DFT results

Compound & Symmetry & System & Method & Remark & Result \\
\hline
Sn3GeSi2N8 & Pm & (001) biaxial strain, ε_∥ = +2%, ε_⊥ = 0 & DFT-PBE & - & E_strained − E_unstrained 10.23 meV atom⁻¹; average in-plane stress (tensile positive) 5.922 GPa \\
In7GaTeSe7 & P3m1 & - & PBE+D3(BJ) & - & calculated E_gap 0.15 eV \\
Ti2S3O & Amm2 & +1.6% uniaxial strain along [010] & DFT-r2SCAN & doubtful: it includes the strain energy of another functional's geometry & E_strained − E_unstrained -0.259 meV atom⁻¹ \\
Fe3TeO6 & R3 & - & CHGNet 0.3.0 (machine-learned potential) & - & G_VRH 25.92 GPa; VRH-averaged elastic modulus E 72.11 GPa; C11 175.4 GPa; C12 129.4 GPa; C13 82.14 GPa; C33 113.5 GPa \\